DFT results

Sr2AuSi [Amm2] by vdW-DF3-opt1 (remark: doubtful: it includes the strain energy of another functional's geometry) -> E<sub>form</sub> -0.59 eV per atom
tetragonal Mg<sub>2</sub>ScZrAu<sub>2</sub>In<sub>2</sub> [#115] by vdW-DF3-opt2 -> E<sub>form</sub> -0.46 eV per atom